Simulation summary

Calculations on an extra O atom in amorphous W36Si14N50 (mean over cells, at the most stable site) with DFT-r2SCAN (remark: a learned potential made the glass) yield a distance from O to the nearest host atom of 1.63 Å and a coordination number of O of 3.3.
With DFT-r2SCAN, we obtain for an extra O atom in amorphous Ru70Ta30 (mean over cells, at the most stable site) (remark: a most stable site has a host atom moved to another place, and a lower one may have been missed; a learned potential made the glass) a distance from O to the nearest host atom of 2.07 Å and a coordination number of O of 5.
Calculations on an added oxygen atom in amorphous Ta₄N₅ (mean over cells, at the most stable site) with DFT-r2SCAN (remark: a most stable site has a host atom moved to another place, and a lower one may have been missed; a learned potential made the glass) yield a distance from O to the nearest host atom of 2.01 Å and a coordination number of O of 3.
Calculations on an extra O atom in amorphous Ru37Ta37N26 (mean over cells, at the most stable site) with DFT-r2SCAN (remark: a learned potential made the glass) yield a distance from O to the nearest host atom of 2.02 Å and a coordination number of O of 3.7.